| crystal | symmetry | functional | mean linear thermal expansion at 300 K by r2SCAN+U [10⁻⁶/K] | mean linear thermal expansion from 300 to 1000 K by r2SCAN+U [10⁻⁶/K] | mean Grüneisen parameter at 300 K by r2SCAN+U | thermal pressure coefficient at 300 K by r2SCAN+U [MPa/K] |
|---|---|---|---|---|---|---|
| kusachiite (Bi₂CuO₄) | - | r2SCAN+U, quasi-harmonic to first order | 8.5 | 9.3 | 0.68 | 1.53 |
| LaNiO2(O2) | P-1 | r2SCAN+U, quasi-harmonic to first order | 7.6 | 8.8 | 0.97 | 2.40 |